A sheet of Hf3ZrSSe7 (#8) (2-layer) was studied in HSE06@PBE, where its ionization energy equals 6.0 eV.
Co2NiSi6 (#164) was studied in PBEsol, where its N(E) within ~0.2 eV of EF equals 0.225 states/eV per atom.
Within PBEsol, Hg2PBr (#160) is found to have a N(E) within ~0.2 eV of EF of 0.132 states/eV per atom.
Within PBEsol, CaAgNiP2 (#119) is found to have a N(E) within ~0.2 eV of EF of 0.260 states/eV per atom.